Hf₃CrC₂N₂ (P4mm), -0.5% biaxial strain parallel to (001) by PET-OMat-S (machine-learned potential) -> total energy per atom referenced to zero strain 0.978 meV per atom, ⟨σ_∥⟩ (tension positive) -2.739 GPa
Sc₃AlO₆ (Cm), -0.8% [010] uniaxial strain by PET-OMAD-S (machine-learned potential) -> total energy per atom referenced to zero strain 0.622 meV per atom, longitudinal stress in uniaxial tension (+) or compression (−) -2.256 GPa
Mg₆ZnO₇ (R3̄m), +1% biaxial strain parallel to (112̄0) by rigid-ion Morse (force field) -> total energy per atom referenced to zero strain 1.995 meV per atom, ⟨σ_∥⟩ (tension positive) 3.337 GPa
PbSiGe₂ (P3m1), -0.75% biaxial strain parallel to (0001) by r2SCAN meta-GGA (remark: doubtful: it includes the strain energy of another functional's geometry) -> total energy per atom referenced to zero strain -1.151 meV per atom
CsH₂SbO₄ (P2₁), -1.5% biaxial strain parallel to (001) by MACE-MPA-0 (machine-learned potential) -> total energy per atom referenced to zero strain 1.163 meV per atom, ⟨σ_∥⟩ (tension positive) -0.684 GPa
β-GaS (P63/mmc), +3% biaxial strain in the (0001) plane by PBE+D3(BJ) -> total energy per atom referenced to zero strain 15.12 meV per atom, ⟨σ_∥⟩ (tension positive) 3.555 GPa
PbGe₃Se₄ (Cm), -2% biaxial strain parallel to (010) by DFT (PBEsol) -> total energy per atom referenced to zero strain 6.073 meV per atom, ⟨σ_∥⟩ (tension positive) -2.032 GPa
ordered Sn₀.₁Ge₀.₁Si₀.₈ (R3m), under biaxial strain of +1.5% in the (0001) plane, other dimensions fixed by PET-OMAD-S (machine-learned potential) -> total energy per atom referenced to zero strain 5.611 meV per atom, ⟨σ_∥⟩ (tension positive) 2.684 GPa